hexagonal V4ZnInN2 (No. 187) by PBEsol -> compression modulus 177 GPa
rhombohedral B4N2PAs (No. 160) by PET-MAD-S 1.6 (machine-learned potential) -> compression modulus 211 GPa